Simulation summary

crystal, symmetry, system, theory, remark, surface formation energy [J/m2]
MgSiO3(001) surface, Pnma, 7.2-Å-thick slab, PBE, -, 1.26
MgWO4, I41/amd, "(110) surface, 7.1 Å film", SCAN, doubtful: it includes the strain energy of another functional's geometry, 0.78
TiWO4(100) surface, Pmma, 5.9-Å-thick slab, PBEsol, -, 1.07
AlBN2(11-20) surface, P3m1, 8.6-Å-thick slab, WC, doubtful: it includes the strain energy of another functional's geometry, 1.01